{"compound": "monoclinic HfO₂", "system": "Mn substituting for Hf, spin state with total moment 5 μB for defect charge +2 and 4 μB for defect charge +1", "method": "HISS", "remark": "the spin is unsure; the host also self-traps holes; such values missed their lab check", "vertical photoionisation energy for hole release from charge state +2 [eV]": 2.05}